DFT results

PBEsol predicts that monoclinic ordered Cd₀.₂Hg₀.₈S₀.₂Te₀.₈ [Cm] has a mean distance from Hg to its 4 nearest neighbours of 2.761 Å and a mean distance from Cd to its 4 nearest neighbours of 2.800 Å. PBEsol gives Mg2ZnHgSeTe3 [Pm] a mean distance from Hg to its 4 nearest neighbours of 2.778 Å and a mean distance from Zn to its 4 nearest neighbours of 2.616 Å.